compound; space group; case; theory; remark; result
PO2F; P212121; electrons as charge carriers; HSE06 with spin–orbit coupling; -; "Seebeck coefficient α for a doping density of 1e+18/cm³ at 600 K -513 μV K⁻¹; Seebeck coefficient α for a doping density of 1e+19/cm³ at 600 K -316 μV K⁻¹; Seebeck coefficient α for a doping density of 1e+20/cm³ at 600 K -138 μV K⁻¹"
ReLa2O5; I4/m; hole-type charge carriers; r2SCAN with spin–orbit coupling; The undoped crystal's own electrons and holes change the coefficient by 10 μV/K or more up to 10¹⁹ per cm³ at 900 K, and the second set's often at heavier doping and lower temperature too. Those values hang on the gap, and on giving electrons and holes the same relaxation time. r2SCAN usually makes a gap too narrow. HSE06 gives these bands a gap of 1.98 eV; "Seebeck coefficient α for a doping density of 1e+18/cm³ at 600 K 780 μV K⁻¹; Seebeck coefficient α for a doping density of 1e+19/cm³ at 600 K 582 μV K⁻¹; Seebeck coefficient α for a doping density of 1e+20/cm³ at 600 K 383 μV K⁻¹; Seebeck coefficient α for a doping density of 1e+21/cm³ at 600 K 178 μV K⁻¹"
Bi2ZnTiO6; Cm; electrons; HSE06 with spin–orbit coupling; -; "Seebeck coefficient α for a doping density of 1e+18/cm³ at 600 K -490 μV K⁻¹; Seebeck coefficient α for a doping density of 1e+19/cm³ at 600 K -294 μV K⁻¹; Seebeck coefficient α for a doping density of 1e+20/cm³ at 600 K -123 μV K⁻¹"
BeCd2O3; Cmc21; hole-type charge carriers; HSE06 with spin–orbit coupling; -; "Seebeck coefficient α for a doping density of 1e+18/cm³ at 600 K 756 μV K⁻¹; Seebeck coefficient α for a doping density of 1e+19/cm³ at 600 K 558 μV K⁻¹; Seebeck coefficient α for a doping density of 1e+20/cm³ at 600 K 361 μV K⁻¹; Seebeck coefficient α for a doping density of 1e+21/cm³ at 600 K 170 μV K⁻¹"